DFT-r2SCAN run on CaCu5 [P6/mmm], (10-10) surface, slab: large finished: adsorption energy of H by r2SCAN = -0.71 eV, adsorption energy of S by r2SCAN = -2.85 eV, adsorption energy of H less that of S by r2SCAN = 2.14 eV